DFT results

Compound, Functional, Remark, Activation barrier from the adsorbed reactant [eV], Energy of the transition state relative to the gas-phase reactant [eV]
the reaction HCN* → CH* + N* on Si-terminated C54-TiSi2(111), rev-vdW-DF2, this method missed its lab check, 1.04, -0.65